Simulation summary

With r2SCAN+rVV10 with HSE06 band edges, we obtain for a film of rhombohedral Al$_2$O$_3$(0001) on rhombohedral Sb$_2$Te$_2$Se(0001) a valence band offset E$_v$(film) − E$_v$(substrate) of -2.48 eV and a conduction band offset E$_c$(film) − E$_c$(substrate) of 5.51 eV.
Calculations on P63mc CdS(10-10) on P21 Te2O5(10-1), fit 2 with r2SCAN+rVV10 with HSE06 band edges yield a valence band offset E$_v$(film) − E$_v$(substrate) of 1.55 eV and a conduction band offset E$_c$(film) − E$_c$(substrate) of 0.408 eV.
Calculations on hexagonal Dy(10$\bar{1}$1) deposited on cubic CaO(100) with r2SCAN+rVV10 (remark: this method failed a lab check: work of separation) yield a work of interfacial separation of 1.16 J m⁻².
Calculations on ZrMoAl$_6$ intermetallic (space group #123) with PBEsol yield a shear modulus of elasticity of 86 GPa and a Young's modulus of 211 GPa.